Q: What does hybrid DFT (HSE06) give for ordered Mg0.5Cd0.5Se0.5S0.5 [No. 25] (remark: doubtful: it includes the strain energy of another functional's geometry)?
A: The alloy formation enthalpy from the Pmmn parent compounds MgCdS2 and MgCdSe2 is 19.09 meV/atom.

Task: estimate the DFT (r2SCAN) result for YLaCN2O2 [No. 156].
Answer: mean atomic volume 15 A^3/atom

Task: estimate the DFT (r2SCAN) result for TlSr2NaCl6 [No. 146].
Answer: harmonic mean of the directional hole effective masses 8.864 m_0

Q: What does DFT (r2SCAN) give for Nb2Ta2CN [No. 164] (lattice parameters set to Ta2Mo2CN values)?
A: The room-temperature resistivity is 17 μΩ·cm.

Task: estimate the WC result for Rb4Li4TeSe3 [I4mm] (remark: doubtful: it includes the strain energy of another functional's geometry).
Answer: heat of formation -1.2 eV/atom

Task: estimate the DFT (r2SCAN) result for Zr4CN2O [No. 10].
Answer: electron-phonon mass enhancement parameter λ 0.560 and conduction-electron mean free path at room temperature 5.935 nm

Q: What does B1WC give for CsZnInBr4Cl2 [C2] (remark: doubtful: it includes the strain energy of another functional's geometry)?
A: The alloy formation enthalpy from the P312 parent compounds CsZnInCl6 and CsZnInBr6 is 0.512 meV/atom.

Q: What does DFT (PBEsol) give for AsGa3N4 [R3m] (on the lattice of InGa3N4) (remark: without LO-TO splitting)?
A: The ω_max(Γ) is 643 1/cm.

Q: What does PET-MAD-S 1.6 (machine-learned potential) give for Al3ZnHf2 [No. 166] (remark: without LO-TO splitting)?
A: The ω_max(Γ) is 473 1/cm.

Task: estimate the hybrid DFT (HSE06) result for 1T-PtTe2 (uniaxial strain ε = -0.5% along [11-20]).
Answer: electronic density of states near the Fermi level (within about 0.2 eV) 0.312 states/eV per atom, avg. Fermi velocity v_F 5.372 10⁵ m/s, strain energy 0.241 meV/atom and uniaxial stress (tension positive) -0.584 GPa

Task: estimate the rSCAN result for Pt3La [No. 221].
Answer: calculated electronic band gap 0.0 eV

Q: What does DFT (r2SCAN) give for NiFe2Hf3 [No. 123] (uniaxial strain ε = +3% along [100]) (remark: doubtful)?
A: The strain energy is 9.975 meV/atom.

Q: What does DFT (PBEsol) give for CuPtMo6 [No. 200]?
A: The electronic density of states near the Fermi level (within about 0.2 eV) is 0.828 states/eV per atom, the shear modulus (VRH average) is 110.1 GPa, the Young's modulus (Voigt–Reuss–Hill average) is 291.4 GPa, the C11 is 507.7 GPa, the C12 is 158.0 GPa and the C44 is 80.07 GPa.

Task: estimate the EAM (force field) result for Au5Mo [No. 10].
Answer: maximum phonon frequency at Γ (simulation cell) 146.1 1/cm

Q: What does DD-r²SCANH give for CdSrSbH [No. 156]?
A: The calculated E_g^dir is 2.019 eV.

Q: What does DFT (r2SCAN) give for ordered Zr0.5Hf0.5N [No. 187] (remark: doubtful)?
A: The avg. Fermi velocity v_F is 4.810 10⁵ m/s.